First-principles data

ordered HgTe0.5Se0.5 (P-4m2, #115) was studied in PBE+D4, where its mixing energy relative to HgTe and HgSe in the F-43m structure equals 9.919 meV atom⁻¹.